Computed values

Q: What does vdW-DF3-opt2 give for TaW3N4 in P-6m2?
A: The calculated VBM–CBM gap is 0.00 eV.

Task: estimate the HSE06 result for the IrCo₂AgAl₄(11-20) surface in R-3m (8.4 Å film).
Answer: calculated VBM–CBM gap 0.00 eV

Task: estimate the LDA+SOC result for IrZn2Ge in P63/mmc.
Answer: calculated VBM–CBM gap 0.00 eV

Task: estimate the HSE06 result for the (110) surface of BaTiO3 in C2/c (15.1 Å film).
Answer: calculated VBM–CBM gap 5.17 eV
Experimentally, bulk BaTiO3 (perovskite, P4mm) has a band gap of 3.22 eV.

Task: estimate the LDA result for the CrAl(110) surface in P4/nmm (12.6 Å film).
Answer: calculated VBM–CBM gap 0.00 eV

Q: What does GGA-PBEsol give for a (10-10) film of Sr₂Ag₆Sn (about 10 Å thick (on the ordered crystal's own axes), with Li for the outermost Ag)?
A: The calculated VBM–CBM gap is 0.00 eV.

Q: What does HSE06 give for the SrLa₇(100) surface in Immm (7.4 Å film)?
A: The calculated VBM–CBM gap is 0.00 eV.

Task: estimate the HSE12 result for Sb₃Te₂ in R-3m.
Answer: calculated VBM–CBM gap 0.00 eV